When a (001) slab of Y<sub>6</sub>Ir<sub>5</sub> [#71] is calculated with r2SCAN meta-GGA, the γ<sub>surf</sub> is 1.3 J/m2.

When BaSiP2 [I-42d] (light: 638, lifetime: 1, gap: HSE06, bands: semilocal) is calculated with HSE06, with r²SCAN's spin-orbit correction, the calculated bandgap of the PV cell absorber is 1.52 eV.